First-principles data

[SCAN] Ga3AlAs4 in Cm, no. 8, (010) face, 6.1 Å film: EA = 4.48 eV
[PBEsol] Fe2P-type Pt2Ge in P-62m, no. 189, (10-10) face, 11.8 Å film: vacuum work function = 5.18 eV
[PBEsol] zinc blende GaAs, Fe replacing Ga, 1 in 27 (remark: doubtful: the moment doesn't fit the electron count, so bands are partly filled on this k-mesh): net spin magnetisation per cell = 4.25 Bohr magnetons, largest atomic spin magnetic moment = 3.264 Bohr magnetons
[LDA] Pb2TiSnO6 in Fm-3m, no. 225: electron effective mass m* = 0.29 m_e
[LDA] Cd2TeS in P-4m2, no. 115: calculated largest energy gap near the Fermi level = 0.309 eV, calculated energy of the lowest unoccupied state relative to the highest occupied state = 0.309 eV
[PET-OMat-S (machine-learned potential)] Hf2ZrWO8 in P-4m2, no. 115: volume per atom = 11.1 A^3/atom
[PBEsol] B1 LiCl, (110) face, 14.3 Å film: specific surface energy = 0.37 J/m²
[LDA] InGaAlAs3 in P3m1, no. 156, (11-20) face, 4.1 Å film (remark: doubtful: it includes the strain energy of another functional's geometry): specific surface energy = 0.65 J/m²
[PBEsol+D3] Al2SeS in R3m, sheet, 1 layer (remark: doubtful): EA = 4.18 eV
[PBE+D3(BJ)] GeSiCSn in P3m1, N substituting for C, 25% N: average DOS within approximately ±0.4 eV of the Fermi level = 0.170 states/eV per atom
[PET-MAD-S 1.6+D3(BJ) (machine-learned potential)] Sn2NBr in Pmn21, no. 31: ΔH_f = -0.22 eV/atom
[MACE-MPA-0 (machine-learned potential)] InGa3Sb4 in P-4m2, neutral Ga-on-In antisite, 32-atom cell, from the pure elements: E_form = -0.08 eV